{"compound": "Hf₃Zn₂", "space_group": "P4/mmm", "method": "DFT (PBEsol)", "lowest zone-center optical phonon frequency (negative if imaginary) [cm-1]": 48.74}
{"compound": "Ba₂PtSi", "space_group": "R3m", "method": "DFT (PBEsol)", "lowest zone-center optical phonon frequency (negative if imaginary) [cm-1]": 60.38}
{"compound": "Nb₂Ir₂In", "space_group": "P4/mbm", "method": "DFT (PBEsol)", "lowest zone-center optical phonon frequency (negative if imaginary) [cm-1]": 54.96}
{"compound": "Y₅InAl₄", "space_group": "P4/mmm", "method": "DFT (PBEsol)", "lowest zone-center optical phonon frequency (negative if imaginary) [cm-1]": 60.17}